DFT results

formula	space group	theory	remark	formation energy from the elements [eV atom⁻¹]	experimental value
La3BiO3	C2/m	HSE06	-	-2.91	-
Ti3TaRu4	P4/mmm	PET-MAD-S 1.6 (machine-learned potential)	-	-0.74	-
TaWSe4 (tantalum tungsten selenide)	Pmma	LDA	doubtful: it includes the strain energy of another functional's geometry	-0.65	-
Ru-Ir-Co compound Ru3Ir2Co	P-3m1	TM	-	0.08	-
SrCaIrPtSn4	Amm2	HSE06	-	-0.71	-
Ir-Ag-Zn compound IrAg2Zn6	C2/m	PBEsol	-	-0.13	-
R-Nb2O5	C2/m	N12	doubtful: it includes the strain energy of another functional's geometry	-2.66	Nb2O5 (phase not stated): formation enthalpy = -1939 kJ/mol (298 K)
Mn-Fe compound Mn2Fe3	C2/m	PET-OMat-S (machine-learned potential)	-	0.06	-